With r2SCAN meta-GGA, we obtain for neutral H in an interstitial position (H(i)) in Cu2MgO4 in I41/amd, no. 141 (28-atom host supercell) a maximum displacement of a host atom from its unrelaxed position of 0.232 Å.
Calculations on a Ga2AgPd2Sc(10-10) slab in P-3m1, no. 164 (7.6-Å-thick slab) with OFR2 yield a near-Fermi-level density of states (DOS, window half-width ≈ 0.2 eV) of 0.594 states/eV per atom.